DFT results

C<sub>8</sub>H<sub>9</sub>NSe in P-1, 1 GPa
functional: HSE06+D3(BJ)
volume per atom: 9.6 A^3/atom

Al<sub>3</sub>N<sub>2</sub>As in I-4m2, (001) plane strained biaxially by +1.5%, remaining dimensions unchanged
functional: PBEsol
frequency of the lowest Γ-point optical mode (negative values denote imaginary frequencies): 134.2 cm⁻¹

MoIrCu4 in F-43m
functional: PET-OMAD-S (machine-learned potential)
bulk elastic modulus: 223 GPa

KCaHgSb in P-43m
functional: DD-r²SCANH
theoretical minimum direct band gap: 1.509 eV

ZrAg<sub>2</sub>Ga in Fm-3m
functional: LDA
near-Fermi-level density of states (DOS, window half-width ≈ 0.2 eV): 0.334 states/eV per atom
average v<sub>F</sub>: 7.045 10⁵ m/s

ordered Ta<sub>0.2</sub>Nb<sub>0.8</sub>Ru in P2/m, 2.5 GPa
functional: r2SCAN
unit cell dimension a: 6.922 Å
lattice parameter b: 3.060 Å
c-axis lattice parameter: 7.437 Å
mass per unit volume: 11.22 g/cm^3
mean nearest-neighbor separation: 2.634 Å
minimum first-shell coordination distance d<sub>min</sub> of Ta: 2.626 Å

NpCuSbO in P4/nmm
functional: HSE06
largest local spin magnetic moment μ<sub>spin</sub>: 3.533 μB

LaAlSiO<sub>5</sub> in C2/c
functional: HSE06
theoretical minimum direct band gap: 6.867 eV
median optical excitation energy: 13.43 eV